Simulation summary

Ca2SiSe4 (P2_1/m, no. 11)
functional: HSE06
density: 3.910 g/cm³
mean distance to the nearest neighbour: 2.461 Å
lattice constant a: 6.771 Å
lattice constant b: 6.946 Å
lattice constant c: 8.024 Å
β of the conventional cell: 107.3 °

YBr3 (Pmmn)
functional: HSE06
density: 3.477 g/cm³
mean distance to the nearest neighbour: 2.812 Å
lattice constant a: 3.745 Å
lattice constant b: 7.916 Å
lattice constant c: 10.59 Å
mean distance from the Br site to its 10 nearest neighbours: 3.786 Å
experiment: YBr3 (FeCl3 type, R-3): density = 3.95 g/cm³

SrAg2GeS2Se2 (P1, no. 1), P1 chemical order, 50% hetero-pairs
functional: HSE06
density: 5.081 g/cm³
mean distance to the nearest neighbour: 2.442 Å
lattice constant a: 6.939 Å
lattice constant b: 7.164 Å
lattice constant c: 7.863 Å

GaBAs2 (Aem2)
functional: r²SCAN+rVV10
density: 4.313 g/cm³
mean distance to the nearest neighbour: 2.048 Å
lattice constant a: 7.472 Å
lattice constant b: 7.511 Å
lattice constant c: 6.322 Å
mean distance from the As site to its first shell of neighbours: 1.963 Å

TlGaSSe (P3m1, no. 156)
functional: rev-vdW-DF2
density: 6.151 g/cm³
mean distance to the nearest neighbour: 2.551 Å
lattice constant a: 3.881 Å
lattice constant c: 7.971 Å
mean distance from the Tl site to its 4 nearest neighbours: 2.682 Å

Li2HgSiSTe3 (Cm, no. 8)
functional: PBEsol
density: 5.054 g/cm³
mean distance to the nearest neighbour: 2.421 Å
lattice constant a: 8.375 Å
lattice constant b: 8.608 Å
lattice constant c: 7.221 Å
β of the conventional cell: 123.9 °

Sb3S2 (I4/mmm, no. 139)
functional: r²SCAN+rVV10
density: 5.942 g/cm³
mean distance to the nearest neighbour: 2.806 Å
lattice constant a: 3.761 Å
lattice constant c: 16.96 Å
mean distance from the Sb site to its first shell of neighbours: 3.202 Å

SrRuTeO6 (P-31c)
functional: r2SCAN
density: 5.364 g/cm³
mean distance to the nearest neighbour: 2.016 Å
lattice constant a: 5.244 Å
lattice constant c: 10.72 Å

MnBSbO (Pmc21)
functional: PBEsol
density: 5.373 g/cm³
mean distance to the nearest neighbour: 1.914 Å
lattice constant a: 3.204 Å
lattice constant b: 8.944 Å
lattice constant c: 4.390 Å
mean distance from the Sb site to its 5 nearest neighbours: 2.559 Å

Co3GaVSe8 (R3m, no. 160)
functional: PBEsol
density: 6.433 g/cm³
mean distance to the nearest neighbour: 2.355 Å
lattice constant a: 7.102 Å
lattice constant c: 16.47 Å
mean distance from the Co site to its 6 nearest neighbours: 2.384 Å

CoPtAs (P4/nmm)
functional: r2SCAN
density: 13.22 g/cm³
mean distance to the nearest neighbour: 2.346 Å
lattice constant a: 3.722 Å
lattice constant c: 5.963 Å
mean distance from the Pt site to its 9 nearest neighbours: 2.764 Å

PtLi5 (C2/m, no. 12)
functional: r2SCAN
density: 3.925 g/cm³
mean distance to the nearest neighbour: 2.635 Å
lattice constant a: 8.998 Å
lattice constant b: 2.845 Å
lattice constant c: 8.344 Å
β of the conventional cell: 114.4 °

C14H10Ga2Cl4O4 (P-1, no. 2)
functional: r²SCAN+D3(BJ)
density: 1.949 g/cm³
mean distance to the nearest neighbour: 1.306 Å
lattice constant a: 7.629 Å
lattice constant b: 8.357 Å
mean distance from the Ga site to its 2 nearest neighbours: 1.881 Å

Na2Sb2TeSe3 (P1)
functional: HSE06
density: 4.693 g/cm³
mean distance to the nearest neighbour: 2.718 Å
lattice constant a: 6.048 Å
lattice constant b: 6.273 Å
lattice constant c: 7.358 Å
mean distance from the Na site to its 6 nearest neighbours: 3.127 Å

NaAcPb2S4 (Cmme)
functional: HSE06
density: 6.144 g/cm³
mean distance to the nearest neighbour: 2.953 Å
lattice constant a: 8.482 Å
lattice constant b: 11.87 Å
lattice constant c: 8.516 Å

MgY5Mn3Ni3 (Imm2, no. 44)
functional: PBEsol
density: 5.891 g/cm³
mean distance to the nearest neighbour: 2.859 Å
lattice constant a: 4.753 Å
lattice constant b: 14.31 Å
lattice constant c: 6.712 Å
mean distance from the Y site to its 14 nearest neighbours: 3.114 Å

Mn3Co4Ge (Cmmm, no. 65)
functional: r2SCAN
density: 8.478 g/cm³
mean distance to the nearest neighbour: 2.462 Å

ordered CdS0.25Se0.5Te0.25 (P4/mmm, no. 123)
functional: PBEsol
density: 6.919 g/cm³
mean distance to the nearest neighbour: 2.728 Å
lattice constant a: 4.028 Å
lattice constant c: 11.35 Å
mean distance from the Cd site to its 6 nearest neighbours: 2.845 Å

ordered PdIrSi0.75Ge0.25 (I4mm, no. 107)
functional: PBEsol
density: 12.60 g/cm³
mean distance to the nearest neighbour: 2.339 Å
lattice constant a: 5.409 Å
lattice constant c: 12.18 Å
mean distance from the Ir site to its 12 nearest neighbours: 2.704 Å

Co3AuSn2 (P-3m1, no. 164), (11-20)-layered antiferromagnetic order
functional: PBEsol
density: 11.87 g/cm³
mean distance to the nearest neighbour: 2.577 Å

Nb16AgAu (C2/m, no. 12)
functional: r2SCAN
density: 9.201 g/cm³
mean distance to the nearest neighbour: 2.831 Å
lattice constant a: 10.31 Å
lattice constant b: 9.768 Å
lattice constant c: 6.794 Å
β of the conventional cell: 109.2 °

C9H8BrNTe (P-1, no. 2)
functional: rVV10
density: 2.310 g/cm³
mean distance to the nearest neighbour: 1.239 Å
lattice constant a: 8.047 Å
lattice constant b: 8.160 Å
lattice constant c: 8.582 Å
mean distance from the Te site to its first shell of neighbours: 2.047 Å

Fe3Pd (Immm)
functional: PBEsol
density: 9.228 g/cm³
mean distance to the nearest neighbour: 2.465 Å
lattice constant a: 2.964 Å
lattice constant b: 4.100 Å
lattice constant c: 8.114 Å
mean distance from the Fe site to its 12 nearest neighbours: 2.643 Å

ordered ZrI0.5Cl0.5Br2 (Cm, no. 8), Cm chemical order, 67% hetero-pairs
functional: HSE06+D3
density: 4.005 g/cm³
mean distance to the nearest neighbour: 2.666 Å
lattice constant a: 14.69 Å
lattice constant b: 12.05 Å
lattice constant c: 9.496 Å
β of the conventional cell: 100.5 °

FeP3O7 (C222_1, no. 20)
functional: PBEsol
remark: not the ground state; doubtful
density: 3.918 g/cm³
mean distance to the nearest neighbour: 1.709 Å
lattice constant a: 6.722 Å
lattice constant b: 9.641 Å
lattice constant c: 6.821 Å
mean distance from the P site to its first shell of neighbours: 2.149 Å

In4GeBi2Te (I-42m, no. 121)
functional: r2SCAN
density: 6.279 g/cm³
mean distance to the nearest neighbour: 2.748 Å
lattice constant a: 6.571 Å
lattice constant c: 13.20 Å
mean distance from the Bi site to its 4 nearest neighbours: 2.900 Å

TiCoCu (P4/nmm)
functional: PBEsol
density: 7.597 g/cm³
mean distance to the nearest neighbour: 2.452 Å
lattice constant a: 3.056 Å
lattice constant c: 7.974 Å
shortest distance from Cu to another atom: 2.493 Å

La2MnPt3As4 (P-4m2), spins alternating (110) planes
functional: r2SCAN
density: 10.18 g/cm³
mean distance to the nearest neighbour: 2.692 Å

Sn4Cd4Te3Se5 (Cmm2)
functional: r²SCAN+rVV10
density: 5.692 g/cm³
mean distance to the nearest neighbour: 2.766 Å
lattice constant a: 8.923 Å
lattice constant b: 9.056 Å
lattice constant c: 12.29 Å
mean distance from the Cd site to its 8 nearest neighbours: 2.974 Å

Cd2Pb3S3Se2 (Imm2, no. 44)
functional: r2SCAN
density: 5.574 g/cm³
mean distance to the nearest neighbour: 2.704 Å
lattice constant a: 4.349 Å
lattice constant b: 4.594 Å
lattice constant c: 32.81 Å
mean distance from the Pb site to its 4 nearest neighbours: 2.879 Å

Ca3Ni2O5 (Cmmm)
functional: r2SCAN
density: 4.520 g/cm³
mean distance to the nearest neighbour: 2.032 Å
lattice constant a: 3.735 Å
lattice constant b: 19.73 Å
lattice constant c: 3.167 Å
mean distance from the Ca site to its first shell of neighbours: 2.436 Å

Fe2S3 (R-3c, no. 167)
functional: r2SCAN
density: 5.043 g/cm³
mean distance to the nearest neighbour: 2.244 Å
lattice constant a: 5.818 Å
lattice constant c: 14.01 Å
mean distance from the S site to its 4 nearest neighbours: 2.249 Å
experiment: Fe2S3 (phase not stated): density = 4.3 g/cm³ (293 K)